Simulation summary

[HSE06] Ti3Ru (P4/mmm) (remark: doubtful: it includes the strain energy of another functional's geometry): E_form = -0.45 eV per atom
[SevenNet-0 (machine-learned potential)] MoCu3 (Fm-3m): E_form = 0.25 eV per atom
[PET-OMAD-S (machine-learned potential)] MgAgZn (I4mm): E_form = -0.16 eV per atom
[r²SCAN] Pb2CdSSe2 (P-3m1): E_form = -0.67 eV per atom
[r²SCAN] Ba2Zn2O2SeTe (P3m1): E_form = -1.90 eV per atom
[PBEsol] ZrTi2Pt3Si3 (P3m1): E_form = -1.00 eV per atom
[HSE06] Mg2TaO3 (P-3m1): E_form = -2.31 eV per atom
[r²SCAN] V3Mo3Pd2 (R32): E_form = -0.03 eV per atom